Calculated properties

We ran BEEF-vdW, on RPBE's structures on the (001) surface of Mn2Pd6Cu in P42/mnm and found that its BEEF-vdW adsorption energy of OH is -0.10 eV, its BEEF-vdW adsorption energy of OOH is 3.52 eV and its OH adsorption energy minus OOH adsorption energy using the BEEF-vdW functional is -3.62 eV.
We ran r2SCAN, at 300 K with vibrations on Ni₈ZrYB₂ in P6/mmm, hexagonal and found that its V(300 K) from r2SCAN with phonon contributions is 11.95 Å3/atom.
We ran DFT-r2SCAN on the (101) face of Sn₇Be₈TiAs₁₆ in I4̄, tetragonal (remark: may be polar) and found that its specific surface energy is 0.91 J m⁻².
We ran r2SCAN+rVV10 on MoMgB₄ in P6/mmm, hexagonal and found that its cell volume per atom is 9.0 Å3/atom.
We ran DFT-HSE06 on Ti₅Mn₃Dy₃Ca₅O₂₄ in P1, triclinic (remark: 4f levels left out) and found that its calculated Eg (direct) is 2.32 eV.
When SnGa₂ZnN₄ in I4̄2m, tetragonal is calculated with DFT-HSE06, the calculated Eg (direct) is 1.90 eV.
When AuBaAs in P6₃/mmc, hexagonal is calculated with DFT-r2SCAN, the magnetization M is 0.00 μB per atom.
We ran HSE06 with spin-orbit coupling where it matters, averaged at 300 K, over all directions on AgInS2 in Pna21 and found that its HSE06 mean hole effective mass mh* is 1.14 m0.
We ran DFT-r2SCAN on BeGa2SiN4 in I-42m and found that its crystallographic density Dx is 4.92 g/cm3, its signed distance to the hull of all other phases (positive above) is 52 meV/atom and its cohesive energy is 5.14 eV/atom.
We ran the study of doping limits (r2SCAN, against HSE06's band edges) on AgCd2AlO4 in I-42m and found that its n-type doping limit (E_CBM − EF) is -0.61 eV and its p-type dopability limit above the valence band edge is 1.47 eV.
When the (011) face of Ni₃CoSi₄ in Pm, monoclinic is calculated with DFT-r2SCAN, the adsorption energy of intact NH₃ (r²SCAN) is -1.02 eV.
When the (101̄2) face of SnTi₂ in P6₃/mmc, hexagonal is calculated with DFT-r2SCAN, the specific surface energy is 1.64 J m⁻².